r2SCAN run on La at the Σ5 (210)[001] symmetric tilt grain boundary in bcc Mo, substituting for Mo on the boundary plane, one solute atom per 0.89 nm² (remark: this method missed its lab check) finished: segregation energy from a substitutional site in bulk Mo (negative if bound) = -1.32 eV